Calculated properties

HfK2Cl6 (P-31m, No. 162)
functional: HSEsol
average volume per atom: 30.8 Å³/atom

Pd2UGe2 (I4/mmm, No. 139)
functional: PBE
average volume per atom: 18.4 Å³/atom